Calculated properties

* dissociation of adsorbed CH3C(C)C(C)CH into adsorbed CH2C(C)C(C)CH and H on Ru(10-11): rev-vdW-DF2 C-H distance in the transition state (breaking bond) 1.53 Å, magnitude of the transition state's imaginary frequency (rigid slab) 967 cm-1, net Bader charge on the adsorbate in the transition state -1.52 e, zero-point correction to the forward barrier -0.14 eV